DFT results

With HSE06@PBE, we obtain for Pb2AlBiO6 in No. 225 a calculated lowest direct band-gap energy E_dir of 1.726 eV. With PBE, we obtain for InVO4 in No. 113 (fixed GaVO4 cell) a calculated lowest direct band-gap energy E_dir of 1.019 eV. With HSE06, we obtain for wurtzite AlN a calculated lowest direct band-gap energy E_dir of 5.410 eV. When it is measured, the band gap is 6.0 eV (wurtzite, 300 K). With HSE06, we obtain for LiCuCl2 in P4/mmm a calculated lowest direct band-gap energy E_dir of 4.074 eV. Calculations on SiC in No. 187 with vdW-DF-cx yield a calculated lowest direct band-gap energy E_dir of 1.605 eV. As measured, SiC (cubic, F-43m) has a smallest direct gap of 6.0 eV (300 K). With PBE0, we obtain for cubic Lu2Ge2O7 a calculated lowest direct band-gap energy E_dir of 6.164 eV. With HSE06@PBE, we obtain for Li16Nb2N8O in R-3 (+0.8% biaxial strain in the (0001) plane) a calculated lowest direct band-gap energy E_dir of 4.603 eV. Calculations on KYHf2O6 in No. 123 with PBEsol yield a calculated lowest direct band-gap energy E_dir of 3.309 eV. With HSE06, we obtain for zincblende ZnTe (+0.75% equibiaxial strain in (001)) a calculated lowest direct band-gap energy E_dir of 1.900 eV. Measurements on unstrained ZnTe (cubic, F-43m) find a band gap of 2.26 eV (300 K). With B3LYP, we obtain for Ge2ZrSnO6 in R3m (+1% biaxial strain in the (10-10) plane) a calculated lowest direct band-gap energy E_dir of 4.428 eV. Calculations on K2NaAlF6 in No. 225 (-0.75% equibiaxial strain in (111)) with HSE06@PBE yield a calculated lowest direct band-gap energy E_dir of 9.138 eV. With LDA, we obtain for K6AuCuO2 in No. 187 a calculated lowest direct band-gap energy E_dir of 0.946 eV. With PBEsol, we obtain for LaBiAl2O6 in R32 a calculated lowest direct band-gap energy E_dir of 2.751 eV. Calculations on WO3 in Cmcm (+4.5% shear strain between [001] and [100]) with r2SCAN yield a calculated lowest direct band-gap energy E_dir of 1.775 eV. In the lab, unstrained WO3 (P21/c) shows a smallest direct gap of 3.5 eV (direct optical gap, photoelectrochemical). With r2SCAN, we obtain for Li2Co3SbO8 in No. 166 a calculated lowest direct band-gap energy E_dir of 1.609 eV. Calculations on rock-salt BaSe in Fm-3m with PBE0@PBE yield a calculated lowest direct band-gap energy E_dir of 3.672 eV. Experimentally, it has a smallest direct gap of 3.66 eV (NaCl structure, 2 K, at X). Calculations on Zn2BiNbN4 in No. 6 with revPBE yield a calculated lowest direct band-gap energy E_dir of 1.123 eV. Calculations on LaAsO3 in No. 11 with LDA yield a calculated lowest direct band-gap energy E_dir of 2.628 eV. Calculations on Ba3WS6 in No. 225 with rSCAN yield a calculated lowest direct band-gap energy E_dir of 0.362 eV. Calculations on SrAl2HfO6 in No. 155 (at 4.5 GPa) with HSE06@PBE yield a calculated lowest direct band-gap energy E_dir of 5.720 eV. Calculations on 1T-SnSe2 with HSE06 yield a calculated lowest direct band-gap energy E_dir of 1.495 eV. Experiment gives it a smallest direct gap of 1.62 eV (CdI2 type, single crystal, 300 K, forbidden direct transitions, optical absorption edge). Calculations on a 2D sheet of ScSbSTe2 with PBE yield a calculated lowest direct band-gap energy E_dir of 1.210 eV. Calculations on GeTiO3 in No. 99 with HSE06 yield a calculated lowest direct band-gap energy E_dir of 4.071 eV. Calculations on rocksalt CaTe with HSE06@PBE yield a calculated lowest direct band-gap energy E_dir of 3.653 eV.